{"formula": "FGdSe", "sg": "P4/nmm", "xc": "DFT-r2SCAN", "n(Gd 5d) per atom summed over filled states": 1.4, "occupied Gd 5d band centre relative to the VBM [eV]": -3.37, "n(Gd 4f) per atom summed over filled states": 7.1, "occupied Gd 4f band centre relative to the VBM [eV]": -4.86, "n(Se 4p) per atom summed over filled states": 4.6, "occupied Se 4p band centre relative to the VBM [eV]": -1.89}
{"formula": "CuMn2O5", "sg": "Cc", "xc": "DFT-HSE06", "largest unsigned sphere-projected magnetic moment among manganese sites [μB]": 2.67, "largest unsigned sphere-projected magnetic moment among copper sites [μB]": 0.75, "largest unsigned sphere-projected magnetic moment among oxygen sites [μB]": 0.13}
{"formula": "MnPaGe2O8", "sg": "I-4m2", "xc": "DFT-r2SCAN", "mean local plus induced spin moment per Mn atom [μB]": 3.99}
{"formula": "BaPt5Si2", "sg": "Immm", "xc": "DFT-r2SCAN", "maximum ρλ over the transport axes [×10⁻¹⁶ Ω m²]": 32.6}
{"formula": "Ti2Nb2Ir", "sg": "I4/mmm", "xc": "DFT-r2SCAN", "optical absorption per unit volume of a small spherical particle in water between 400 and 700 nm [μm²/μm³]": 12, "optical absorption per unit volume of a small spherical particle in water between 700 and 1350 nm [μm²/μm³]": 2.8}
{"formula": "CaGaSi", "sg": "P6₃/mmc", "xc": "DFT-r2SCAN", "n(Ga 4s) per atom summed over filled states": 1.1, "occupied Ga 4s band centre relative to EF [eV]": -7.87, "n(Ga 4p) per atom summed over filled states": 2.7, "occupied Ga 4p band centre relative to EF [eV]": -3.64, "n(Si 3p) per atom summed over filled states": 3.3, "occupied Si 3p band centre relative to EF [eV]": -3.38}
{"formula": "CaPmCuSe3", "sg": "P21/m", "xc": "r2SCAN+rVV10 shifted to the HSE06 gap", "n(589 nm) at 33° from c": 2.80, "index of refraction along b at a wavelength of 589 nm": 2.89, "refractive index at 589 nm in a direction 45° from the a axis": 2.92}
{"formula": "VNi", "sg": "P4/mmm", "xc": "DFT-r2SCAN", "ΔEf [eV atom⁻¹]": -0.18}